| Crystal | System | Method | Remark | Shortest edge of the pseudocubic cell [Å] | Middle edge of the pseudocubic cell [Å] | Longest edge of the pseudocubic cell [Å] |
|---|---|---|---|---|---|---|
| orthorhombic antipolar HfO2 (space group No. 61, Pbca) containing magnesium on 3.12% and tantalum on 6.25% of its cation sites | fully relaxed Hf29Ta2MgO64 supercell, one special quasi-random structure | PBEsol | not checked against measurements | 4.979 | 5.038 | 5.207 |
| tetragonal (P42/nmc) Hf0.75Zr0.25O2 with Ca on 3.12% of the cation sites and compensating vacancies on 1.56% of the O sites | stress-free, one quasi-random Hf23Zr8CaO63 cell | r²SCAN | not checked against measurements | 5.079 | 5.080 | 5.195 |
| antipolar orthorhombic (Pbca) HfO2 with Ti on 6.25% of the cation sites | clamped to the polar phase's (001) plane at +2% biaxial strain, in its own lowest orientation, one quasi-random Hf30Ti2O64 cell | PBEsol | not checked against measurements | 4.896 | 5.098 | 5.323 |
| O-deficient antipolar orthorhombic (Pbca) ZrO2 with 3.12% of the O sites vacant, uncompensated | in-plane lattice fixed to that of the (111)-oriented polar phase under +2% biaxial strain, own lowest-energy orientation, Zr32O62 supercell | LDA | not checked against measurements | 5.042 | 5.047 | 5.254 |
| P42/nmc-phase ZrO2 whose cation sites are 12.5% Ho and whose O sites are 3.12% vacant, the vacancies compensating the dopant | fully relaxed Zr28Ho4O62 supercell, one special quasi-random structure | HSE06 | not checked against measurements | 5.125 | 5.127 | 5.155 |
| Al-doped antipolar orthorhombic Pbca HfO2 with 12.5% Al on the cation sites and 3.12% charge-compensating O vacancies on the O sites | lattice-matched to the polar phase's (001) plane under 0% biaxial strain, own minimum-energy orientation, cation disorder from a single Hf28Al4O62 SQS | r²SCAN | not checked against measurements | 4.982 | 4.999 | 5.278 |
| tetragonal (P42/nmc) ZrO2 with Sr on 3.12% of the cation sites and Nb on 6.25% of the cation sites | stress-free, one quasi-random Zr29Nb2SrO64 cell | PBEsol | not checked against measurements | 5.085 | 5.085 | 5.183 |
| antipolar orthorhombic (Pbca) ZrO2 with Tm on 12.5% of the cation sites and compensating vacancies on 3.12% of the O sites | stress-free, one quasi-random Zr28Tm4O62 cell | r²SCAN | not checked against measurements | 5.099 | 5.145 | 5.267 |
| orthorhombic antipolar HfO2 (space group No. 61, Pbca) containing magnesium on 6.25% and niobium on 12.5% of its cation sites | fully relaxed Hf26Nb4Mg2O64 supercell, one special quasi-random structure | r²SCAN | not checked against measurements | 4.982 | 5.047 | 5.208 |
| non-polar orthorhombic (Pbcn) HfO2 with Sc on 6.25% of the cation sites and P on 6.25% of the cation sites | stress-free, one quasi-random Hf28Sc2P2O64 cell | r2SCAN+rVV10 | not checked against measurements | 4.875 | 5.125 | 5.603 |
| polar orthorhombic (Pca21) Hf0.5Zr0.5O2 with Mg on 6.25% of the cation sites and compensating vacancies on 3.12% of the O sites | lattice-matched to the polar phase's (111) plane under 0% biaxial strain, own minimum-energy orientation, cation disorder from a single Hf15Zr15Mg2O62 SQS | r²SCAN | not checked against measurements | 5.063 | 5.077 | 5.246 |
| monoclinic (P21/c) Hf0.5Zr0.5O2 with Mg on 6.25% of the cation sites and W on 6.25% of the cation sites | stress-free, one quasi-random Hf14Zr14Mg2W2O64 cell | HSE06 | not checked against measurements | 5.122 | 5.159 | 5.301 |
| orthorhombic antipolar Hf0.5Zr0.5O2 (space group No. 61, Pbca) containing magnesium on 6.25% and niobium on 12.5% of its cation sites | fully relaxed Hf13Zr13Nb4Mg2O64 supercell, one special quasi-random structure | r2SCAN+rVV10 | not checked against measurements | 4.985 | 5.046 | 5.216 |
| Sc-doped antipolar orthorhombic Pbca HfO2 with 6.25% Sc on the cation sites and 1.56% charge-compensating O vacancies on the O sites | lattice-matched to the polar phase's (001) plane under +1% biaxial strain, own minimum-energy orientation, cation disorder from a single Hf30Sc2O63 SQS | LDA | not checked against measurements | 4.919 | 5.027 | 5.226 |
| lanthanum and vanadium co-doped HfO2, monoclinic P21/c polymorph, 3.12% and 3.12% of cation sites respectively | fully relaxed Hf30LaVO64 supercell, one special quasi-random structure | r²SCAN | not checked against measurements | 5.131 | 5.177 | 5.331 |
| P42/nmc ZrO2 with Se replacing 3.12% of the anions | relaxed lattice, Zr32O62Se2 simulation cell | LDA | not checked against measurements; the tetragonal cell is distorted, and is tetragonal only on average | 5.089 | 5.103 | 5.204 |
| orthorhombic antipolar HfO2 (space group No. 61, Pbca) containing barium on 3.12% and tungsten on 3.12% of its cation sites | fully relaxed Hf30BaWO64 supercell, one special quasi-random structure | r²SCAN | not checked against measurements | 5.029 | 5.087 | 5.245 |
| orthorhombic antipolar ZrO2 (space group No. 61, Pbca) containing scandium on 6.25% and tungsten on 3.12% of its cation sites | fully relaxed Zr29Sc2WO64 supercell, one special quasi-random structure | PBEsol | not checked against measurements | 5.011 | 5.064 | 5.237 |
| polar orthorhombic (Pca21) Hf0.5Zr0.5O2 with Sn on 6.25% of the cation sites | lattice-matched to the polar phase's (111) plane under +2% biaxial strain, own minimum-energy orientation, cation disorder from a single Hf15Zr15Sn2O64 SQS | r²SCAN | not checked against measurements | 5.084 | 5.110 | 5.340 |
| Al-doped antipolar orthorhombic Pbca ZrO2 with 12.5% Al on the cation sites and 3.12% charge-compensating O vacancies on the O sites | lattice-matched to the polar phase's (001) plane under -2% biaxial strain, own minimum-energy orientation, cation disorder from a single Zr28Al4O62 SQS | r2SCAN+rVV10 | not checked against measurements | 4.926 | 5.138 | 5.196 |
| tetragonal (P42/nmc) HfO2 with Sc on 6.25% of the cation sites and Mo on 3.12% of the cation sites | stress-free, one quasi-random Hf29Sc2MoO64 cell | HSE06 | not checked against measurements; the tetragonal cell is distorted, and is tetragonal only on average | 5.064 | 5.068 | 5.191 |
| Zn-doped antipolar orthorhombic Pbca ZrO2 with 3.12% Zn on the cation sites and 1.56% charge-compensating O vacancies on the O sites | lattice-matched to the polar phase's (111) plane under +2% biaxial strain, own minimum-energy orientation, cation disorder from a single Zr31ZnO63 SQS | r²SCAN | not checked against measurements | 5.101 | 5.142 | 5.320 |
| tetragonal (P42/nmc) ZrO2 supercell with 6.25 Al atoms per 100 cation sites and 1.56 compensating vacancies per 100 O sites, with the dopants filling consecutive cation planes stacked along [001] of the polar phase | relaxed lattice, Zr30Al2O63 simulation cell | PBEsol | not checked against measurements | 5.052 | 5.058 | 5.163 |
| barium and niobium co-doped Hf0.5Zr0.5O2, monoclinic P21/c polymorph, 6.25% and 12.5% of cation sites respectively | fully relaxed Hf13Zr13Nb4Ba2O64 supercell, one special quasi-random structure | HSE06 | not checked against measurements; the monoclinic phase is strongly distorted | 5.159 | 5.203 | 5.429 |
| polar orthorhombic (Pca21) Hf0.5Zr0.5O2 with Ba on 3.12% of the cation sites and compensating vacancies on 1.56% of the O sites | clamped to the polar phase's (111) plane at 0% biaxial strain, in its own lowest orientation, one quasi-random Zr16Hf15BaO63 cell | r²SCAN | not checked against measurements | 5.057 | 5.103 | 5.286 |
| polar orthorhombic (Pca21) HfO2 with Sr on 6.25% of the cation sites and compensating vacancies on 3.12% of the O sites | lattice-matched to the polar phase's (001) plane under -2% biaxial strain, own minimum-energy orientation, cation disorder from a single Hf30Sr2O62 SQS | r²SCAN | not checked against measurements | 4.935 | 5.168 | 5.297 |
| P42/nmc-phase HfO2 whose cation sites are 12.5% Sc and whose O sites are 3.12% vacant, the vacancies compensating the dopant | lattice-matched to the polar phase's (001) plane under 0% biaxial strain, own minimum-energy orientation, cation disorder from a single Hf28Sc4O62 SQS | r2SCAN+rVV10 | not checked against measurements; the tetragonal cell is distorted, and is tetragonal only on average | 5.030 | 5.058 | 5.204 |
| O-deficient antipolar orthorhombic (Pbca) ZrO2 with 1.56% of the O sites vacant, uncompensated | in-plane lattice fixed to that of the (111)-oriented polar phase under +2% biaxial strain, own lowest-energy orientation, Zr32O63 supercell | r2SCAN+rVV10 | not checked against measurements | 5.087 | 5.112 | 5.307 |
| monoclinic P21/c phase of HfO2 with 3.12% of the O atoms removed for charge compensation and 12.5% of the cations replaced by La, layer by layer, in adjacent cation planes normal to the b axis of the ferroelectric phase | relaxed lattice, Hf28La4O62 simulation cell | r2SCAN+rVV10 | not checked against measurements | 5.176 | 5.205 | 5.315 |
| polar orthorhombic (Pca21) ZrO2 with La on 6.25% of the cation sites and compensating vacancies on 1.56% of the O sites | lattice-matched to the polar phase's (111) plane under -2% biaxial strain, own minimum-energy orientation, cation disorder from a single Zr30La2O63 SQS | r2SCAN+rVV10 | not checked against measurements | 5.073 | 5.107 | 5.255 |
| antipolar orthorhombic (Pbca) ZrO2 with Ge on 6.25% of the cation sites and Ce on 6.25% of the cation sites | stress-free, one quasi-random Zr28Ge2Ce2O64 cell | LDA | not checked against measurements | 5.005 | 5.042 | 5.200 |
| antipolar orthorhombic (Pbca) ZrO2 with Y on 3.12% of the cation sites and V on 3.12% of the cation sites | stress-free, one quasi-random Zr30YVO64 cell | r2SCAN+rVV10 | not checked against measurements | 5.029 | 5.084 | 5.257 |